First-principles data

Be3 Mg1 Se6 Zn2 (space group C222, No. 21) / r²SCANh / atomic volume 20.2 Å³/atom